Simulation summary

Formula	System	Method	Remark	Result
reduced-density amorphous InGaZnO4 (ρ = 4.75 g cm⁻³)	O atom (bonded to 1 In and 2 Ga; 3.43 Å from the defect) at two interstitial H from a split H2 (charge 0; as one H on metal and a hydroxyl; the metals nearest to either H are Zn at 1.9 Å, In at 1.9 Å, Ga at 2.4 Å, In at 2.5 Å and Zn at 3.2 Å)	LAK on r2SCAN geometries	such values missed their lab check; a learned potential made the glass	C_Q (e²qQ/h) of ¹⁷O 5.10 MHz
the reaction SiF2* → SiF* + F* on Si-terminated ZrSi2(021) (axes c < a < b)	-	optB88-vdW//rev-vdW-DF2	the same calculation in rev-vdW-DF2 missed its lab check; the barrier may be too low, as DFT didn't follow the whole path	energy barrier for the surface reaction from the adsorbed initial state 0.65 eV; TS energy vs. gas-phase reactant -1.38 eV
a-Ta2O5 (4.7 OH/nm²)	C atom (in C9H17N2Zr; bonded to 3 H and N; one of 4 alike) of the adsorbed product of the step O-H* + ZrCp(NMe2)3 → O-Zr(C5H5)(NMe2)2* + HNMe2, areal coverage of 0.79 per square nanometer	r2SCAN on r2SCAN+rVV10 geometries	one small patch, and a learned potential made the glass; the surface is metastable, as it has a lower form; the product may have lower forms	Bader charge on C in the ground state 0.36 e; Bader charge of C with the core hole (hole charge included) -0.74 e; Bader electron gain ΔN of the adsorbate in response to core ionization (overestimates the transferred charge) 0.09; full span of initial-state C 1s XPS shifts within the set of like atoms (highest − lowest) 0.36 eV
substrate-free Hf0.5Zr0.5O2 film 8 cation layers thick, cut parallel to the (112) plane of the tetragonal P42/nmc crystal	-1.5% equibiaxial strain, adsorbate-free, plane-by-plane Hf/Zr alternation, hkl relative to a 3.6 × 3.6 × 5.2 Å cell	one-shot HSE06 on r2SCAN+rVV10 orbitals and geometries	this method missed its lab check; the k-mesh can miss a band edge	mean bulk-based ionization potential (IP) of the top and bottom surfaces 8.02 eV
initially bare Al(110), then modified (added Br: 1.1 per nm²)	recoil ejection of AlBr from the surface, kick along the outward normal to the group AlBr as a whole, which has 7 Al-Al bonds to the surface and whose Al lies 2.32 Å below the highest atom, 0.90 nm² cell at 0 K	PBEsol on r2SCAN geometries	the same calculation in r2SCAN missed its lab check on differences between elements' cohesive energies	energy to remove a neutral AlBr fragment to infinity without any relaxation 2.54 eV
amorphous In-Zn oxide (In:Zn = 1:3)	Zn atom (bonded to 4 O; 3.93 Å from the defect) at an O vacancy with one H 4.1 Å away (charge -1; as H on metal; the missing O was bonded to 1 In and 3 Zn; the metals nearest to the vacant site are In at 1.4 Å, Zn at 1.8 Å, Zn at 2.1 Å, Zn at 2.7 Å and Zn at 3.3 Å)	HSE06 on r2SCAN geometries	such values missed their lab check; a learned potential made the glass; it may ionize in a larger cell; metals trap two of the electrons, and in HSE06 such forms are almost never as stable as charge +1	C_Q (e²qQ/h) of ⁶⁷Zn 16.3 MHz
o-ZrO2 (Pca2₁, polar)	(011)-oriented film under +3% epitaxial (biaxial) strain, coherent polarization switching through the tetragonal phase	r2SCAN+rVV10	the tetragonal structure is distorted	average anion displacement relative to the cations 0.496 Å; effective charge per anion over the polarization reversal path -1.92 e
amorphous oxide of In and Zn in the atomic ratio 1:2	H on metal at an O vacancy holding two H (charge +2)	HSE06 on r2SCAN geometries	such values missed their lab check, which had only other elements; a learned potential made the glass	site-averaged ²H NMR quadrupolar coupling magnitude C_Q (7 sites) 0.047 MHz; lowest absolute value of C_Q(²H) across 7 sites 0.033 MHz; unsigned quadrupolar coupling C_Q of the ²H nucleus, greatest value among 7 sites 0.060 MHz; 1σ spread in the magnitude of C_Q(²H) across 7 sites 0.009 MHz